First-principles data

compound & case & theory & remark & surface-normal component of the infrared intensity per cell [km/mol] \\
\hline
hydroxylated α-cristobalite SiO2(101) (single silanols, 4.9 OH/nm²) & band of the antisymmetric C-H stretch of CH3 bonded to N (the lower in wavenumber of 2 such; 6 modes per cell) at the reacting site after the step O-H* + HfCp(NMe2)3 → O-Hf(NMe2)3* + CpH, cell covering 1.6 square nanometres & r2SCAN+rVV10 & not checked against measurements; the product may have lower forms & 85 \\